compound	space group	case	method	result
magnesium oxide	Fm-3m, cubic	knocked-on magnesium atom, bonded to 6 O, 184-atom cell at 0 K, kicked about 3° off [100], 3° from pointing at a bonded neighbour, on a line that passes 0.1 Å from the O atom 2.1 Å ahead, one trajectory after a recoil of 117 eV	r²SCAN molecular dynamics	distance of the primary knock-on atom (PKA) from its initial position at 34.3 fs 2.56 Å; distance of the primary knock-on atom (PKA) from its initial position at 51.47 fs 3.19 Å; distance of the primary knock-on atom (PKA) from its initial position at 76.3 fs 3.53 Å; distance of the primary knock-on atom (PKA) from its initial position at 113.99 fs 4.30 Å; distance of the primary knock-on atom (PKA) from its initial position at 171.57 fs 4.12 Å; distance of the primary knock-on atom (PKA) from its initial position at 257.46 fs 4.00 Å
silicon	Fd-3m, cubic	knocked-on silicon atom, bonded to 4 Si, 144-atom cell at 0 K, kicked along [-1 0.03 0.54], 40° from pointing at a bonded neighbour, on a line that passes 1.1 Å from the Si atom 3.7 Å ahead, one trajectory after a recoil of 24.8 eV	r²SCAN molecular dynamics	distance of the primary knock-on atom (PKA) from its initial position at 3.47 fs 0.45 Å; distance of the primary knock-on atom (PKA) from its initial position at 5.26 fs 0.67 Å; distance of the primary knock-on atom (PKA) from its initial position at 8.09 fs 1.00 Å; distance of the primary knock-on atom (PKA) from its initial position at 11.15 fs 1.33 Å; distance of the primary knock-on atom (PKA) from its initial position at 16.53 fs 1.88 Å; distance of the primary knock-on atom (PKA) from its initial position at 24.68 fs 2.62 Å
aluminum nitride	P6₃mc, hexagonal	knocked-on aluminum atom, wurtzite structure, bonded to 4 N, 192-atom cell at 0 K, kicked about 3° off [11-20], 33° from pointing at a bonded neighbour, on a line that passes 0.2 Å from the Al atom 3.1 Å ahead, one trajectory after a recoil of 61.6 eV	r²SCAN molecular dynamics	distance of the primary knock-on atom (PKA) from its initial position at 35.64 fs 2.89 Å; distance of the primary knock-on atom (PKA) from its initial position at 53.53 fs 2.64 Å; distance of the primary knock-on atom (PKA) from its initial position at 80.51 fs 1.94 Å; distance of the primary knock-on atom (PKA) from its initial position at 120.18 fs 0.47 Å; distance of the primary knock-on atom (PKA) from its initial position at 179.93 fs 0.63 Å; distance of the primary knock-on atom (PKA) from its initial position at 269.91 fs 0.22 Å
Ge1 Si1	F-43m, cubic	knocked-on germanium atom, bonded to 4 Si, 144-atom cell at 0 K, kicked about 3° off [110], 33° from pointing at a bonded neighbour, on a line that passes 0.2 Å from the Ge atom 3.9 Å ahead, one trajectory after a recoil of 27.1 eV	r²SCAN molecular dynamics	distance of the primary knock-on atom (PKA) from its initial position at 5.31 fs 0.45 Å; distance of the primary knock-on atom (PKA) from its initial position at 8.05 fs 0.67 Å; distance of the primary knock-on atom (PKA) from its initial position at 12.42 fs 1.00 Å; distance of the primary knock-on atom (PKA) from its initial position at 18.9 fs 1.44 Å; distance of the primary knock-on atom (PKA) from its initial position at 25.92 fs 1.87 Å; distance of the primary knock-on atom (PKA) from its initial position at 38.96 fs 2.48 Å